Calculated properties

formula & symmetry & system & method & remark & result \\
\hline
Sr₁₅LaBi₁₂Br₄ & C222₁ & - & r²SCAN+rVV10 & - & calculated density 6.20 g/cc; energy relative to competing phases 96 meV per atom; cohesive energy (E_coh) 3.45 eV per atom \\
AlIrO3 & P63/mmc & (10-16) surface & r²SCAN & may be polar & E_surf 2.3 J/m^2 \\
In₂Se₂S & P6₁ & - & HSE & - & calculated bandgap 2.1 eV \\
Tl₅AgS₈ & P-4 & - & r²SCAN+rVV10 & - & ΔEf -0.2 eV per atom \\
MnAlSi & P4/mmm & - & r²SCAN+rVV10 & - & minimum directional electron effective mass 0.93 m0; m*e along the heaviest axis 1.64 m0; splitting between the lowest and next conduction bands at the conduction band minimum 1.64 eV; minimum interband spacing to the next-higher band over near-edge electron states 0.88 eV; magnitude of the exchange splitting of the conduction band edge 0.00 eV; mh* along the lightest direction 1.00 m0 \\
TaRe₂B & Cmcm & gap: HSE06 & r²SCAN, with independent particles & - & thickness for OD 3 at 193 nm 38 nm; real part of the film's complex refractive index at 193 nm 1.91; Im(ñ) of the film at 193 nm 2.80 \\
Zr3B4S & R-3m & - & r²SCAN & - & bulk resistivity at room temperature 14 micro-ohm cm \\
AlRe₃O₁₂ & R3 & - & r²SCANh & - & high-frequency dielectric constant ε∞ 2.48; wavenumber of the lowest optical phonon at the Γ point 48 1/cm; frequency of the highest optical mode at the Γ point (LO–TO splitting included) 1071 1/cm \\
skutterudite IrP3 & Im-3 & - & HSE & - & calculated bandgap 0.7 eV \\
KNaLiAs & R3m & - & GGA-PBEsol & - & modulus of rigidity 12 GPa; elastic modulus 28 GPa \\
Y₂SeS₂ & P-3m1 & carriers: holes & full matrix elements in PBEsol, on HSE06's bands & - & hole mobility μh (full matrix elements) 66 cm²/Vs \\
Ti₂SnB & P6₃/mmc & spin-orbit: if heavy & Ziman's formula (on r²SCAN's electron-phonon coupling, with PBEsol's spin-orbit correction) & - & d ln ρe-ph/dT at T = 300 K (r2SCAN, SOC-corrected where applicable) 0.415 % per K \\